Calculated properties

[r2SCAN+rVV10] hydroxylated α-cristobalite SiO2(101) (single silanols, 4.9 OH/nm²), reaction O-SiCl3* + OH → O-SiCl2(OH)* + Cl (ligand's substitution by a radical; following O-H* + SiCl4 → O-SiCl3* + HCl; the grafted Si is bonded to one O of the surface), in-plane supercell area of 1.63 nm² (remark: not checked against measurements; a barrierless path may exist; a lower path may exist): forward barrier from the adsorbed state = 0.04 eV, TS energy relative to isolated reactants = -0.11 eV, back-reaction barrier from the surface-bound products = 1.19 eV, effective barrier with desorption included (largest climb from any state to a later one along the reaction path) = 0.40 eV